Simulation summary

Formula	Space group	Case	Method	Remark	Energy relative to its best terrace site (the lower of its 2 distinct values) [eV]	Energy relative to its best terrace site (the higher of its 2 distinct values) [eV]
RuAl	Pm-3m	adsorbed atomic F on the (110) surface, unreconstructed, with the step along [1-11], on the vicinal (5 4 -1) surface with terraces 10.9 Å wide, one F per 10.3 Å of step, with F at the step, bonded to 1 Al of the step's edge and 1 Ru of the step's edge	RPBE on rescaled PBEsol geometries	not checked against measurements	-0.67	-0.61